{"formula": "Mn-Pd compound Mn3Pd5", "sg": "Cmmm, no. 65", "case": "(110) surface plane, top layer half a layer of MnPd, then Pd", "xc": "r2SCAN meta-GGA", "mean in-plane tensile surface stress [N/m]": 1.2}
{"formula": "Sn2H3CPO3Cl2", "sg": "P-1", "case": "(01-1) surface, ending in SnH over Cl", "xc": "r²SCAN+rVV10", "mean in-plane tensile surface stress [N/m]": 0.1}